When F-site O (OF) in AgBiF4 (P4/mmm) is calculated with HSE06 (remark: further charges may be stable), the transition level ε(0/-) measured from the VBM is 1.01 eV and the transition level ε(0/-) measured down from the CBM is 2.80 eV. We ran r²SCAN with HSE06 band edges on interstitial Ba in BaHf(PO4)2 (C2/m) (remark: further charges may be stable) and found that its zero-phonon energy for hole capture at a centre of charge +1 is 5.37 eV, its E_rel (h⁺ capture at q = +1) is 1.38 eV, its mean phonon energy of the q → q + 1 hole-capture transition with q = +1 is 73 meV, its classical barrier ΔE_b for non-radiative hole capture in the +1 charge state is 2.87 eV, its peak photon energy emitted if hole capture by the +1 charge state is radiative is 3.98 eV and its emission bandwidth at 300 K for hole capture by a center of charge +1 is 0.80 eV. We ran r²SCAN+U+rVV10 on CdI2-type titanium dichloride(11-21) surface (outermost layer half a layer of Cl, subsurface half a layer of Ti, half a layer of Cl and Cl) and found that its outward relaxation of surface Cl atoms relative to the slab center is 0.05 Å. When a S antisite on the Se site (SSe) in Cu2HgSnSeS3 (Cm) (in the growth regime where the defect forms most readily) is calculated with r²SCAN with HSE06 band edges (remark: Its formation energy is below zero at every Fermi level, so either the crystal takes up this defect in bulk, or a competing phase that would limit it isn't listed), the formation energy E_f of the defect with charge 0 for a Fermi level at the top of the valence band is -0.13 eV. We ran r2SCAN on ZnBeSe2(110) surface (Pmc21) (outermost layer ZnBeSe2, subsurface ZnBeSe2, from the bulk band edges) and found that its VBM depth below vacuum is 5.90 eV. We ran r²SCAN+rVV10 on C20H12FeN8Pd(001) surface (P-1) (outermost layer 2 H, subsurface N, from the bulk band edges) and found that its VBM depth below vacuum is 5.00 eV. When the Ge–Y antisite pair in yttrium pyrogermanate (Y2Ge2O7) (P43212) (charge: 0) is calculated with r2SCAN (remark: ends as another defect, in which an exchanged atom lies far from the site that it was given), the ΔE for site exchange of a nearby atom pair is 3.87 eV. When Te (P63mc) is calculated with r²SCAN+rVV10, the exfoliation energy (E_exf) is 21.7 meV/Å^2, the exfoliation energy is 111 meV atom⁻¹ and the depth of the monolayer valence band maximum below the vacuum level is 5.23 eV.